{"compound": "orthorhombic SrCdSiS4", "space_group": "Ama2", "method": "r2SCAN+rVV10", "energy of formation [eV/atom]": -1.33}
{"compound": "rhombohedral Tl3SbS3", "space_group": "R3m", "method": "PBE", "density [g/cm³]": 6.55, "energy above competing phases [meV/atom]": 49, "cohesive energy [eV/atom]": 2.86}
{"compound": "tetragonal CsAgF2", "space_group": "I4/mcm", "method": "r2SCAN", "density [g/cm³]": 5.32, "energy above competing phases [meV/atom]": 36, "cohesive energy [eV/atom]": 3.33}
{"compound": "orthorhombic Rh2O3 (dirhodium trioxide)", "space_group": "Pbca", "method": "r2SCAN", "calculated band gap [eV]": 0.94, "experiment": "band gap 1.2 eV (III)"}